Crystal; Symmetry; Functional; Remark; Magnetization M [μB per atom]
orthorhombic cesium samarium copper selenide CsSm2CuSe4; Cmcm, orthorhombic; r2SCAN+rVV10; 4f moments left out; 0.00
orthorhombic beryllium bromide BeBr2; Ibam, orthorhombic; HSE06+D3; -; 0.00
orthorhombic Ta2BC; Cmcm, orthorhombic; PBEsol; -; 0.00
orthorhombic cadmium nickel titanium oxide CdNiTi2O7; Cmcm, orthorhombic; r2SCAN; -; 0.00